Simulation summary

Within B2GP-PLYP-D3(BJ)//ωB97X-D3(BJ), dissociative ionization of gas-phase AsH2(NiPr2) by electron impact to give AsH(NiPr2)⁺ + H + 2e⁻ (remark: not checked against measurements) is found to have a thermodynamic threshold energy at 0 K of 9.01 eV.

the gas-phase ion-pair formation e⁻ + LaCl3(CO) → LaCl2(CO)⁺ + Cl⁻ + e⁻ was studied in ωB97M-V//ωB97X-D3(BJ) (remark: not checked against measurements), where its thermodynamic threshold energy at 0 K equals 7.60 eV.

the gas-phase dissociative ionization e⁻ + LaH(NMe2)2 → LaH(NMe2) + NMe2⁺ (rearranged) + 2 e⁻ was studied in r2SCAN-D4//ωB97X-D3(BJ) (remark: not checked against measurements), where its thermodynamic threshold energy at 0 K equals 9.32 eV.

Within B2GP-PLYP-D3(BJ)//ωB97X-D3(BJ), the gas-phase ion-pair formation e⁻ + LaCp2(SH) → LaCp(SH)⁺ + Cp⁻ + e⁻ (remark: not checked against measurements) is found to have a thermodynamic threshold energy at 0 K of 7.82 eV.

Within PBE0-D3(BJ)//ωB97X-D3(BJ), the gas-phase dissociative electron attachment e⁻ + MnCp(C2Me2)(CO) → Mn(C2Me2)(CO)⁻ + Cp (C2Me2: 2-butyne) (remark: not checked against measurements; a ground state's spin is unsure) is found to have a thermodynamic threshold energy at 0 K of 2.12 eV.

the gas-phase dissociative electron attachment e⁻ + InCl2(iPr-amd) → InCl(iPr-amd) + Cl⁻ (iPr-amd: N,N'-diisopropylacetamidinato) was studied in r2SCAN-D4//ωB97X-D3(BJ) (remark: not checked against measurements), where its thermodynamic threshold energy at 0 K equals 0.44 eV.

Within CCSD(T)//ωB97X-D3(BJ), the gas-phase dissociative ionization e⁻ + NbCl4(SMe) → NbCl3(SMe) + Cl⁺ + 2 e⁻ (remark: not checked against measurements; some of this molecule's thresholds have a large triples correction) is found to have a thermodynamic threshold energy at 0 K of 15.85 eV.

the gas-phase dissociative ionization e⁻ + IrCp(vtms) → IrCp + SiMe3(vinyl)⁺ + 2 e⁻ (vtms: vinyltrimethylsilane) was studied in PBE0-D3(BJ)//ωB97X-D3(BJ) (remark: not checked against measurements), where its thermodynamic threshold energy at 0 K equals 12.45 eV.

the gas-phase ion-pair formation e⁻ + Hf(CF3)(NMe2)3 → Hf(CF3)(NMe2)2⁺ (rearranged) + NMe2⁻ + e⁻ was studied in PBE0-D3(BJ)//ωB97X-D3(BJ) (remark: not checked against measurements), where its thermodynamic threshold energy at 0 K equals 7.95 eV.

Within ωB97M-V//ωB97X-D3(BJ), dissociative ionization of gaseous Cr(C2H4)(CO)5 to Cr(C2H4)(CO)4⁺ + CO + 2e⁻ by electron impact (remark: not checked against measurements; far from the other functionals; the double hybrid and the other functionals disagree; a ground state's spin is unsure) is found to have a thermodynamic threshold energy at 0 K of 8.28 eV.

Within PBE0-D3(BJ)//ωB97X-D3(BJ), the gas-phase dissociative electron attachment e⁻ + SbCl2(OtBu) → SbCl2⁻ + OtBu (remark: not checked against measurements; a ground state's spin is unsure) is found to have a thermodynamic threshold energy at 0 K of 1.18 eV.

the gas-phase dissociative ionization e⁻ + TiCl4(thf) → TiCl4 + THF⁺ + 2 e⁻ (thf: tetrahydrofuran) was studied in PBE0-D3(BJ)//ωB97X-D3(BJ) (remark: not checked against measurements), where its thermodynamic threshold energy at 0 K equals 9.61 eV.

Within B2GP-PLYP-D3(BJ)//ωB97X-D3(BJ), the gas-phase dissociative ionization e⁻ + Bi(NMe2)2 → Bi(NMe2) + NMe2⁺ (rearranged) + 2 e⁻ (remark: not checked against measurements; a ground state's spin is unsure) is found to have a thermodynamic threshold energy at 0 K of 7.20 eV.

the gas-phase dissociative electron attachment e⁻ + Zr(OMe)4(NHMe2) → Zr(OMe)3(NHMe2) + OCH3⁻ was studied in ωB97M-V//ωB97X-D3(BJ) (remark: not checked against measurements), where its thermodynamic threshold energy at 0 K equals 3.37 eV.

the gas-phase ion-pair formation e⁻ + Y(OH)(OEt)2 → Y(OH)(OEt)⁺ + OEt⁻ + e⁻ was studied in PBE0-D3(BJ)//ωB97X-D3(BJ) (remark: not checked against measurements), where its thermodynamic threshold energy at 0 K equals 8.53 eV.

Within r2SCAN-D4//ωB97X-D3(BJ), the gas-phase ion-pair formation e⁻ + W(NtBu)2(NMe2)2 → W(NtBu)2(NMe2)⁻ + NMe2⁺ (rearranged) + e⁻ (remark: not checked against measurements) is found to have a thermodynamic threshold energy at 0 K of 8.44 eV.